Computed values

[ωB97X-D3(BJ)] gaseous ZrOCl2⁻, doublet, anion of: dichlorooxozirconium: Zr-O internuclear distance = 1.764 Å, r(Zr-Cl) (center to ligand) = 2.469 Å, angle subtended at Zr by two Cl atoms = 128 °, Cl–Zr–O valence angle = 116 °
[B3LYP-D4/C-PCM] the third transition state in the aqueous cleavage of the Zr-O bond of Zr(OH)3-OZr(OH)3 (a cluster model of ZrO2) by H2PO4⁻, 3 further explicit waters, etchant at 1 mol/L, a path on which the metal first binds the new group; at this point: Zr-O forms: d(Zr–O) for the bond to the leaving group = 2.174 Å, unsigned wavenumber of the imaginary mode = 79 cm-1, internuclear distance of the nascent Zr–O bond = 3.101 Å, angle of the bond being formed to the leaving-group bond = 82 °
[ωB97X-D3(BJ)] gaseous Zr(OtBu)2⁻, doublet, anion of: bis(tert-butoxo)zirconium: r(Zr-O) (center to ligand) = 1.980 Å, angle subtended at Zr by two O atoms = 178 °
[B3LYP-D4/C-PCM] the second transition state in the aqueous cleavage of the Zr-O bond of Zr(OH)2F-OZr(OH)3 (a cluster model of ZrO2) by HF with H3O⁺, 3 further explicit waters, etchant at 1 mol/L, its parts already together, a path on which the metal first binds the new group; at this point: 2 H transfers: d(Zr–O) for the bond to the leaving group = 1.959 Å, unsigned wavenumber of the imaginary mode = 398 cm-1
[PBE0-D3(BJ)] gaseous Zr(OMe)3(OEt): Zr-L bond length (L bound through O) = 1.925 Å, IAO partial charge of the central Zr atom = 1.61 e, q_Bader(Zr), central atom = 2.65 e
[B3LYP-D4/C-PCM] the intermediate in the aqueous cleavage of the Zr-O bond of Zr(OH)3-OZr(OH)3 (a cluster model of ZrO2) by HCl, 3 further explicit waters, etchant at 1 mol/L, its parts already together, a path on which the metal first binds the new group; at this point: with the bond whole and a new group other than water on the metal: d(Zr–O) for the bond to the leaving group = 2.172 Å, new-bond length d(Zr–Cl) = 2.599 Å, angle between the newly formed bond and the leaving-group bond = 81 °
[ωB97X-D3(BJ)] gaseous ZrOI, name: iodooxozirconium: Zr-O internuclear distance = 1.719 Å, Zr-I internuclear distance = 2.691 Å, I–Zr–O valence angle = 113 °
[B3LYP-D4/C-PCM] third transition state in the aqueous cleavage of the Zr-O bond of Zr(OH)3-OZr(OH)3 (a cluster model of ZrO2) by HF2⁻ with NH4⁺, 3 further explicit waters, etchant at 1 mol/L, its parts already together, a path on which the metal first binds the new group; at this point: Zr-F forms: d(Zr–O) for the bond to the leaving group = 2.150 Å, unsigned wavenumber of the imaginary mode = 100 cm-1, internuclear distance of the nascent Zr–F bond = 3.075 Å, angle of the bond being formed to the leaving-group bond = 74 °
[B3LYP-D4/C-PCM] the first intermediate in the aqueous cleavage of the Zr-O bond of Zr(OH)2F-OZr(OH)3 (a cluster model of ZrO2) by HF2⁻, 3 further explicit waters, etchant at 1 mol/L, a path on which the metal first binds the new group; at this point: with the bond whole and a new group other than water on the metal: d(Zr–O) for the bond to the leaving group = 2.167 Å